Computed values

At the DFT (r2SCAN) level, BeSe (F-43m, No. 216) (in tension along [100], other stresses relaxed) shows an interatomic distance of the most elongated Be-Se neighbor pair at 0% strain in tension of 2.238 Å, an interatomic distance of the most elongated Be-Se neighbor pair at 1% strain in tension of 2.241 Å, an interatomic distance of the most elongated Be-Se neighbor pair at 2.5% strain in tension of 2.246 Å, an interatomic distance of the most elongated Be-Se neighbor pair at 5% strain in tension of 2.257 Å, an interatomic distance of the most elongated Be-Se neighbor pair at 7.5% strain in tension of 2.269 Å and an interatomic distance of the most elongated Be-Se neighbor pair at 10% strain in tension of 2.283 Å.